Crystal; System; Functional; Remark; Average a-axis dynamical effective charge of oxygen [e]; Average Born effective charge of O along the b axis [e]; Average Born effective charge of O along the c axis [e]
perovskite phase of BaSnO3; P4/mmm film in (001) orientation, strained +1% along both in-plane directions, a ≤ b in the pseudocubic basis; PBEsol on r2SCAN+rVV10 geometries; not checked against measurements; -2.41; -2.41; -2.40
perovskite phase of CdTiO3; stress-free, space group Pna21, pseudocubic axes a ≤ b ≤ c; PBEsol on r2SCAN+rVV10 geometries; not checked against measurements; -3.18; -3.18; -3.08